When a neutral Ga self-interstitial in GaPd2SrZn (I-4m2, tetragonal) (25-atom supercell, referenced to the pure elements) is calculated with PBEsol, the energy of formation is 0.7 eV.

We ran PBEsol on a neutral Li vacancy defect in LiNaRb2Te2 (P-4m2, tetragonal) (24-atom supercell, referenced to the pure elements) and found that its energy of formation is 2.4 eV.

When a neutral N vacancy (next to 6 Ta) in Ta5Nb3C2N2 (P3m1) (48-atom cell, from the pure elements) is calculated with PBEsol, the energy of formation is 3.6 eV.

We ran r²SCAN on a neutral La vacancy defect in GeLaRu2Si (I4mm, tetragonal) (25-atom supercell, referenced to the pure elements) and found that its energy of formation is 5.0 eV.

We ran OFR2 on a neutral Nb-on-Co antisite in NbCoAl5 (P4/mmm) (28-atom cell, from the pure elements) (remark: doubtful: it includes the strain energy of another functional's geometry) and found that its energy of formation is 3.4 eV.

When a neutral Ag vacancy defect (site 4 of 4) in Ag9Ga2Sn (P4/mmm, tetragonal) (24-atom supercell, referenced to the pure elements) is calculated with PBEsol (remark: doubtful), the energy of formation is 0.5 eV.

When the neutral Cu interstitial in Cd2Mg2Te5Zn (Cm, monoclinic) (40-atom supercell, referenced to the pure elements) is calculated with PBEsol, the energy of formation is 1.8 eV.

When neutral Fe on the Si site in Fe3Si (P4/mmm, tetragonal) (32-atom host supercell, Fe-rich regime) is calculated with LDA, the energy of formation is 0.1 eV.